First-principles data

Calculations on GaAlLi2K4P4 in #23 with WC (remark: doubtful) yield an orientationally averaged effective hole mass (harmonic average) of 1.635 mₑ.
Calculations on GaZnBa in #187 with r²SCAN yield an a-axis length of 4.387 Å and a c lattice constant of 5.161 Å.
With HSE, we obtain for a (100)-oriented InNiCoSb surface in #4 (film thickness 14.6 Å) (remark: doubtful: it includes the strain energy of another functional's geometry) a surface energy of 0.7 J/m².
With GGA-PBEsol, we obtain for Rh3V2 in #71 a V/N of 13 Å3/atom.
With GGA-PBEsol, we obtain for a neutral Na interstitial in NaBiZr2O6 in C2/m (30-atom cell) a total spin moment ms of the cell of 1 Bohr magnetons and a maximum local spin moment of 0.145 Bohr magnetons.
With BEEF-vdW, we obtain for a (110)-oriented Cu7Rh3 surface in #12 (film thickness 7.0 Å) (remark: doubtful: it includes the strain energy of another functional's geometry) a surface energy of 1.7 J/m².
Calculations on Ni2La2GeP in #38 with GGA-PBEsol yield a density of electronic states g(E) within roughly 0.4 eV on either side of the Fermi level of 0.692 states/eV per atom.
With LDA, we obtain for a neutral Te vacancy (site 3 of 3) in Hf5Se7Te3 in P3m1 (45-atom cell) a density of electronic states g(E) within roughly 0.4 eV on either side of the Fermi level of 0.312 states/eV per atom.